DFT results

Si2CGe (I-42d), -0.75% biaxial strain in the (100) plane; PET-OMat-S (machine-learned potential); energy relative to the unstrained cell: 1.312 meV/atom; mean in-plane stress, positive in tension: -1.853 GPa
CSi₃ (P3m1), biaxial ε∥ = +1.2%, (0001) plane; r2SCAN; strain normal to the (0001) plane: -0.421 %
Ti2Fe4SnC (P4/mmm); r2SCAN (remark: doubtful: it includes the strain energy of another functional's geometry); formation energy: 0.5 eV per atom
TiO2 (P3221), +1.6% uniaxial strain along [1-100]; PBEsol; computed band gap: 3.4 eV; vs measured: unstrained TiO2 (phase not stated): band gap = 3.1 eV (298 K)
In₇P₃Sb₄ (Imm2), +1% uniaxial strain parallel to [100]; PBE; longest distance from In to its first shell of neighbours: 2.839 Å; mean transverse strain: -0.281 %
WNi (P4/mmm); PBEsol; volume: 13 Å³ per atom
WCrO6 (P4cc); PBEsol; volume: 12 Å³ per atom
ZrGeSi₂O₈ (I4̄), biaxial ε∥ = -0.75%, (001) plane; rigid-ion Morse (force field); volume: 10 Å³ per atom
Zr₂CSi (Pmmn), at 3 gigapascals; r2SCAN; lattice constant a: 3.310 Å; lattice constant b: 5.128 Å; lattice constant c: 7.525 Å; density: 5.787 g/cm³; mean distance to the nearest neighbour: 2.371 Å; shortest distance from C to its first shell of neighbours: 2.290 Å
ZB gallium(III) arsenide; PBEsol+SOC (remark: doubtful: the gap is so narrow that the bands may be crossed or inverted); computed smallest direct gap: 0.029 eV; vs measured: band gap = 1.43 eV (sphalerite, at Γ)
Y2ScInN4 (I4/mmm), +2% biaxial strain in the (110) plane; PBEsol; energy relative to the unstrained cell: 12.12 meV/atom; mean in-plane stress, positive in tension: 7.075 GPa
TiMoCoAu (P4mm), biaxial ε∥ = -1.6%, (001) plane; PBE; strain normal to the (001) plane: 2.171 %